DFT results

MeOH adsorbed on bare amorphous Al2O3, coverage 0.90 per nm², reacted: split into CH3O (on Al) and H (on O), 1 O-H bond opened | HSE06-D3//r²SCAN+rVV10 (remark: not checked against measurements; one small patch, and a learned potential made the glass; other products may be lower) | ΔE_ads, reactive, from the gas phase (exothermic < 0) -2.15 eV
hexafluoroacetylacetone (enol) adsorbed on bare β-Si3N4(0001), coverage 0.67 per nm², reacted: split into C5HO2F6 (on N and Si) and H (on N), 1 O-H bond opened | r²SCAN+rVV10 (remark: not checked against measurements; the surface is metastable, as it has a lower form; other products may be lower) | ΔE_ads, reactive, from the gas phase (exothermic < 0) -8.07 eV
InMe3 adsorbed on GaN(10-10), with one F on each top Ga and one H on each top N, coverage 1.01 per nm², reacted: split into InC2H6F (with F from the surface, on F) and CH3 (on Ga), 1 In-C bond opened | rev-vdW-DF2//r²SCAN+rVV10 (remark: not checked against measurements; other products may be lower) | ΔE_ads, reactive, from the gas phase (exothermic < 0) -1.68 eV
InMe3 adsorbed on bare Ge(111), with adatoms and rest atoms (2×2), coverage 0.60 per nm², reacted: split into InC2H6 (on Ge) and CH3 (on Ge), 1 In-C bond opened | RPBE-D3//r²SCAN+rVV10 (remark: the same calculation in r2SCAN+rVV10 missed its lab check; other products may be lower) | ΔE_ads, reactive, from the gas phase (exothermic < 0) -1.65 eV
atomic N adsorbed on fluorinated rutile GeO2(110), with 5.6 terminal F and 5.6 bridging F per nm², coverage 0.93 per nm², reacted: NF (with F from the surface, on Ge) | HSE06-D3//r²SCAN+rVV10 (remark: not checked against measurements; depends on the slab's thickness; other products may be lower) | ΔE_ads, reactive, from the gas phase (exothermic < 0) -0.41 eV
NF3 adsorbed on Si(110), with one H on each top Si atom, coverage 0.80 per nm², reacted: split into NHF2 (with H from the surface, unbound) and F (on Si), 1 F-N bond opened | ωB97M-V//r²SCAN+rVV10 (remark: not checked against measurements; other products may be lower) | ΔE_ads, reactive, from the gas phase (exothermic < 0) -3.44 eV
CF2* on bixbyite Y2O3(111) fluorinated to 9.3 F per nm², coverage 0.52 per nm², reacted: split into CF (on O and Y) and F (on Y), 1 C-F bond opened | ωB97M-V//r²SCAN+rVV10 (remark: not checked against measurements; one of several forms of this termination; other products may be lower) | ΔE_ads, reactive, from the gas phase (exothermic < 0) -2.28 eV
SiH3(NMe2) adsorbed on α-cristobalite SiO2(101) with 4.9 OCH3 per nm², coverage 0.61 per nm², reacted: split into SiH3 (on O) and C3H9N (with CH3 from the surface, unbound), 1 Si-N bond opened | r²SCAN+rVV10 (remark: not checked against measurements; other products may be lower) | ΔE_ads, reactive, from the gas phase (exothermic < 0) -1.66 eV
SiMe3Cl adsorbed on fluorinated monoclinic ZrO2(001), with 7.5 bridging F per nm², coverage 0.93 per nm², reacted: split into SiC3H9 (on O) and Cl (on Zr), 1 Si-Cl bond opened | r²SCAN+rVV10 (remark: not checked against measurements; other products may be lower) | ΔE_ads, reactive, from the gas phase (exothermic < 0) -1.36 eV